Within r2SCAN meta-GGA, Ag₃ZnF₆ (P2₁/c) is found to have a number of electrons in occupied 4d states per Ag atom of 9.7, a VBM-referenced center of mass of the occupied Ag 4d partial DOS of -1.35 eV, a number of electrons in occupied 3d states per Zn atom of 9.9, a VBM-referenced center of mass of the occupied Zn 3d partial DOS of -4.15 eV, a number of electrons in occupied 2p states per F atom of 5.7 and a VBM-referenced center of mass of the occupied F 2p partial DOS of -3.85 eV.